DFT results

Q: What does Boltzmann equation in r²SCAN give for LiAlSi2O6 in P4_3, #78 (temperature: 300)?
A: The average κL (r2SCAN, 300 K) is 2.16 W m-1 K-1, the smallest eigenvalue of the κL tensor at room temperature (r2SCAN-BTE) is 2.13 W m-1 K-1, the max/min LTC anisotropy at room temperature (DFT-r2SCAN + BTE) is 1.02, the mean relative phonon linewidth at room temperature (BTE, r2SCAN) is 4.1 % and the r2SCAN BTE coherent share of κ_lat at room temperature is 51 %.
In the lab, LiAlSi2O6 (spodumene, C2/c) shows a thermal conductivity of 5.65 W/(m K) (298 K, natural).

Q: What does r²SCAN+rVV10 give for AlCl3 in P6_3/mmc, #194?
A: The magnetic moment per atom is 0.00 μ_B/atom.

Q: What does PBEsol give for YCoGa5 in P4/mmm?
A: The phonon contribution to the resistivity at room temperature along the best-conducting axis is 11.03 μΩ·cm, the resistivity anisotropy ρ_max/ρ_min is 1.97, the phonon-limited electrical resistivity at 77 K from the Ziman formula is 2.10 μΩ·cm, the phonon-limited temperature coefficient of resistivity α (300 K) is 0.36 % per K, the τ_Drude(300 K) is 15.8 fs and the DFT-PBEsol intraband plasma frequency is 4.84 eV.

Task: estimate the PBEsol result for CaCo2B2 in I4/mmm, #139.
Answer: phonon contribution to the resistivity at room temperature along the best-conducting axis 18.43 μΩ·cm, resistivity anisotropy ρ_max/ρ_min 1.98 and resistivity of a square wire of width 8 nm at room temperature 44.2 μΩ·cm

Task: estimate the r²SCAN+rVV10 result for TiS in P6_3/mmc, #194.
Answer: ΔEf -1.63 eV/atom
Experiment gives it a formation enthalpy of -65 kcal/mol, or -1.41 eV/atom (298 K).

Task: estimate the r2SCAN result for Rb2HfF6 in P-3m1, #164.
Answer: theoretical density 4.99 g/cm3, formation energy with respect to competing phases -21 meV/atom and cohesive energy Ec 5.16 eV/atom

Task: estimate the r²SCAN+rVV10 result for KZnHF2 in P4/mmm, #123.
Answer: theoretical band-gap energy 2.31 eV

Task: estimate the r2SCAN result for Ba2LaNbO6 in C2/m, #12.
Answer: magnetic moment per atom 0.00 μ_B/atom